Compound	Space group	Theory	Remark	Excess enthalpy over a mechanical mixture of Cm Ga4AlP4As and Cm In4AlP4As [meV atom⁻¹]
InGa3AlP4As	Cm	DFT-LDA	doubtful: it includes the strain energy of another functional's geometry	5.447